Calculated properties

We ran HSE06 hybrid DFT on Al₂Na₂Se₃S [P1] and found that its density is 3.021 g/cm³, its mean distance to the nearest neighbour is 2.463 Å, its lattice constant a is 6.132 Å, its lattice constant b is 6.347 Å, its lattice constant c is 6.512 Å and its mean distance from Se to its 2 nearest neighbours is 2.399 Å.

When Nb₅Ta₂ [I4/mmm] is calculated with GGA-PBEsol, the lowest optical phonon at the zone centre (negative if imaginary) is 33.97 cm⁻¹.

We ran DFT-LDA on wurtzite aluminum antimonide [P6₃mc] (-2.25% isotropic strain within the (0001) plane) and found that its energy relative to the unstrained cell is 11.86 meV/atom and its mean in-plane stress, positive in tension is -3.029 GPa.

When Mo₄NbSi [Amm2] (+2% strain along [001], no Poisson relaxation) is calculated with PET-OMat-S (machine-learned potential) (remark: without LO-TO splitting), the top optical phonon is 266 cm-1.

We ran PET-OMAD-S (machine-learned potential) on Al₃In₃As₅Sb [Cm] and found that its energy of formation is -0.3 eV/atom.

We ran r2SCAN meta-GGA on PdPt7Si4 [I-42m] and found that its density of states within about 0.4 eV of the Fermi level is 0.265 states/eV per atom, its highest zone-centre vibration of the computed cell is 431.6 cm⁻¹ and its energy of mixing from Pt2Si and Pd2Si in the I4/mmm structure is -5.819 meV/atom.

When AuKC₂ [P4₂/mmc] is calculated with HSE06 hybrid DFT, the computed band gap is 3.0 eV.

We ran r2SCAN meta-GGA on RuSrBa₂O₆ [R-3] (remark: not the ground state) and found that its density of states within about 0.2 eV of the Fermi level is 0.540 states/eV per atom, its spin polarisation near the Fermi level is 100 %, its elastic constant C11 is 116.8 GPa, its elastic constant C12 is 133.3 GPa, its elastic constant C13 is 87.14 GPa and its elastic constant C33 is 152.6 GPa.